DFT (r2SCAN) run on hexagonal Rb₂ThH₆ (P6̄2m) finished: enthalpy of formation = -0.41 eV per atom